DFT results

Crystal & Case & Method & Remark & Removal energy at the easiest site found, with any ligands taken from the surface [eV] \\
\hline
originally bare AlN(10$\bar{1}$0) in which 2.2 N per nm² were replaced by 3 Cl apiece & removal of one surface atom as AlCl3(g), 0.93 nm² cell & HSE06//r2SCAN+rVV10 & not checked against measurements; an upper bound & 4.91 \\